Simulation summary

ScZr4Se8 (R-3m, no. 166), neutral Zr-site vacancy (site 2 of 2), vs. pure elements, 26 atoms/cell by HSE (remark: doubtful: it includes the strain energy of another functional's geometry) -> E_form 4.64 eV
KCdBiCl6 (P312, no. 149), (11-20) face, 10.4-Å-thick slab by HSE12s -> EA 3.63 eV
L21 TiCu2Al, Ta incorporated on the Cu sublattice, on 1 of 16 sublattice sites by vdW-DF3-opt1 -> near-Fermi-level density of states (DOS, window half-width ≈ 0.4 eV) 0.508 states/eV per atom
Mg3Hf3Zr (P63/m), (0001) surface, 9.9 Å film by N12 -> E_vac − EF 3.83 eV
In2Ga2S3Te (P3m1, no. 156), neutral In-site vacancy (site 1 of 2), periodic cell with 32 atoms by rVV10 (remark: doubtful) -> net μ_spin per cell 0.327 Bohr magnetons, maximum local spin moment 0.032 Bohr magnetons
PtNb2Te6 (C2/m, no. 12) by r²SCAN (remark: doubtful: it includes the strain energy of another functional's geometry) -> E_f -0.47 eV atom⁻¹
RuPt (P-6m2, no. 187), (11-20) face, 6.9-Å-thick slab by DFT-LDA -> E_vac − EF 5.33 eV
CuPS (Pnma, no. 62), neutral antisite S on the P sublattice, periodic cell with 24 atoms by GGA-PBEsol -> near-Fermi-level density of states (DOS, window half-width ≈ 0.4 eV) 0.131 states/eV per atom
Sc4Rh2NiGa (R-3m, no. 166), (10-10) face, 3.9-Å-thick slab by HSE -> E_vac − EF 3.15 eV
Ru3OsP2O10 (C2/m, no. 12) by GGA-PBEsol -> calculated band gap Eg 0.00 eV
Au4In2SnSb (I4/mmm, no. 139), Ga incorporated on the Sn sublattice, on 1 of 4 sublattice sites by HSE (remark: doubtful) -> near-Fermi-level density of states (DOS, window half-width ≈ 0.4 eV) 0.326 states/eV per atom
YCu4P2 (P4_2/mnm, no. 136), neutral Y-site vacancy, vs. pure elements, 28 atoms/cell by r2SCAN+SOC (remark: doubtful: it includes the strain energy of another functional's geometry) -> E_form 3.66 eV
MgPd3Au12 (P4/mmm, no. 123), neutral N in an interstitial position, vs. pure elements, 32 atoms/cell by GGA-PBEsol -> E_form 2.82 eV
RhCo3 (P4/mmm, no. 123) by DFT-LDA (remark: doubtful: it includes the strain energy of another functional's geometry) -> E_f 0.09 eV atom⁻¹
AgAl4 (I4/mmm, no. 139), Cd incorporated on the Ag sublattice, on 1 of 5 sublattice sites by r²SCAN -> ΔE_sub 0.59 eV
Li3CeSb2 (P-3m1, no. 164) by PET-OMat-S (machine-learned potential) -> average volume per atom 22.6 Å³ per atom
β-CsBiS2, neutral Cs-site vacancy, periodic cell with 32 atoms by r²SCAN -> mean radial shift ⟨Δr⟩ of the defect's first neighbours (negative if inward) 0.106 Å, max. displacement of host atoms 0.650 Å
Ir5CoAl4 (P4/mmm), (110) surface, 6.3 Å film by HSE -> E_vac − EF 4.94 eV
BaSrGeAs2 (P2_1, no. 4) by PET-OMAD-S (machine-learned potential) -> average volume per atom 28.8 Å³ per atom
Ag2ClBr (I-42d, no. 122), I incorporated on the Cl sublattice, on 1 of 8 sublattice sites by r²SCAN -> a 6.234 Å, c 11.88 Å, average bond length at the dopant site (4 nearest neighbors) 2.806 Å, lattice volume change on a per-atom basis 1.208 %
famatinite-type InGa3P4 (I-42m, no. 121), Cd incorporated on the In sublattice, on 1 of 4 sublattice sites by r²SCAN -> ΔE_sub 1.18 eV
Zr10Mo10BC14 (P1, no. 1) by r2SCAN+D3(BJ)-ATM -> near-Fermi-level density of states (DOS, window half-width ≈ 0.4 eV) 0.433 states/eV per atom
Nb2V2C3 (C2/m) by r2SCAN+SOC (remark: doubtful: it includes the strain energy of another functional's geometry) -> E_f -0.71 eV atom⁻¹
MoFe2Co2 (P-1, no. 2) by SOGGA -> magnetic moment 1.49 μB/atom
RbNbI4Cl2 (P-1, no. 2) by DFT-LDA -> average volume per atom 31.8 Å³ per atom
TaNiGa (P-62m), (10-10) surface, 16.3 Å film by r2SCAN+rVV10 -> E_vac − EF 4.36 eV
Pt4Ni3Sn (I4/mmm, no. 139), (100) face, 5.8-Å-thick slab by r²SCAN (remark: doubtful) -> magnetic moment 0.44 μB/atom
VMo4Ir5 (P4/mmm, no. 123) by HISS -> near-Fermi-level density of states (DOS, window half-width ≈ 0.2 eV) 0.448 states/eV per atom
Li2MgIn (Fm-3m, no. 225), (110) face, 14.1-Å-thick slab by GGA-PBEsol -> E_vac − EF 3.80 eV
CaYAgS3 (C2/m) by r²SCAN -> calculated max. energy gap near EF 0.990 eV, calculated highest occupied to lowest unoccupied eigenvalue gap 0.990 eV
Zn3S2Se (P3m1, no. 156) by HSE06@PBE -> calculated band gap Eg 2.62 eV
Ta2AuAl (I4/mmm), (100) surface, 3.9 Å film by vdW-DF3-opt1 -> E_vac − EF 4.34 eV